Simulation summary

Q: What does GGA-PBEsol give for the band of the C-C stretch of CH bonded to two C and Ru (mixed with the bend of CH bonded to two C and Ru; 3 modes per cell) at the reacting site before the step O-H* + O-Ru(EtCp)* → (O)2Ru* + EtCpH (earlier: Ru(EtCp)(dmpd) binds at O-H and loses dmpd as Hdmpd; dmpd = 2,4-dimethylpentadienyl) on a-SiO$_{2}$ (4.1 OH/nm²) (supercell cross-section 1.5 nm²) (remark: not checked against measurements; one small patch, and a learned potential made the glass)?
A: The IR intensity per cell from the dynamic dipole normal to the surface is 1.8 km/mol.

Q: What does r2SCAN+rVV10 give for the band of the skeletal bend at C bonded to O, two Ru and W (mixed with the skeletal bend at Ru bonded to C, O and 9 Ru; the 3rd highest in wavenumber of 3 such; one mode per cell) at the reacting site before the step W(CO)5* → W(CO)4* + CO* (earlier: W(CO)6 dissociates at its bond to CO) on bare Ru(0001) (1.0 nm² cell) (remark: not checked against measurements)?
A: The IR intensity per cell from the dynamic dipole normal to the surface is 2.3 km/mol.

Task: estimate the GGA-PBEsol result for the band of the scissor of CH2 bonded to two C (one mode per cell) at the reacting site after the step Si-H* + Ru(EtCp)(dmpd) → Si-Ru(EtCp)* + Hdmpd (dmpd = 2,4-dimethylpentadienyl) on H-terminated Si(100)-(2×1) (one H per dimer atom) (supercell cross-section 1.2 nm²) (remark: not checked against measurements; the product may have lower forms).
Answer: IR intensity per cell from the dynamic dipole normal to the surface 2.3 km/mol

Task: estimate the GGA-PBEsol result for the band of the antisymmetric La-O stretch of O bonded to three La and Mo (mixed with the La-O stretch of O bonded to La and Mo; 2 modes per cell) at the reacting site after the step MoO2Cl2 → MoO2Cl* + Cl* on bare hexagonal La2O3(0001) (1.2 nm² cell) (remark: not checked against measurements; the product may have lower forms; less sure, as it couples to atoms that were held; rough, from few k-points).
Answer: infrared band strength per cell, summed over the two in-plane axes 660 km/mol

Q: What does GGA-PBEsol give for the band of the Ga-O stretch of OH bonded to Ga (one mode per cell) at the reacting site after the step O-H* + SiMe3(NMe2) → O-SiMe3* + HNMe2 on a-InGaZnO$_{4}$ (6.9 OH/nm²) (supercell cross-section 1.2 nm²) (remark: not checked against measurements; one small patch, and a learned potential made the glass; the product may have lower forms; rough, from few k-points)?
A: The infrared band strength per cell, summed over the two in-plane axes is 100 km/mol.

Q: What does GGA-PBEsol give for the band of the Si-N stretch of NH2 bonded to Hf and Si (the lower in wavenumber of 2 such; one mode per cell) at the reacting site after the step N-H* + N-HfCl3* → (N)2HfCl2* + HCl (earlier: HfCl4 binds at N-H and loses Cl as HCl) on β-Si$_{3}$N$_{4}$(0001) with 6.0 NH$_{2}$/nm² and 6.0 NH/nm² (supercell cross-section 1.5 nm²) (remark: not checked against measurements; another conformer than in r2SCAN+rVV10; the product may have lower forms; less sure, as it couples to atoms that were held; rough, from few k-points)?
A: The infrared band strength per cell, summed over the two in-plane axes is 180 km/mol.

Q: What does rev-vdW-DF2 give for the band of the bend of OH bonded to two Hf (the highest in wavenumber of 5 such; one mode per cell) at the reacting site before the step O-H* + MoO2Cl2 → O-MoO2Cl* + HCl on amorphous HfO2 with 6.7 OH per nm² (1.2 nm² cell) (remark: not checked against measurements; one small patch, and a learned potential made the glass)?
A: The IR intensity per cell from the dynamic dipole normal to the surface is 11 km/mol.

Task: estimate the r2SCAN+rVV10 result for the band of the antisymmetric deformation of CH3 bonded to N (the higher in wavenumber of 2 such; 2 modes per cell) at the reacting site after the step SiMe3(NMe2) → SiMe3* + NMe2* on clean (110) surface of molybdenum (supercell cross-section 1.1 nm²) (remark: not checked against measurements; the product may have lower forms).
Answer: IR intensity per cell from the dynamic dipole normal to the surface 6.5 km/mol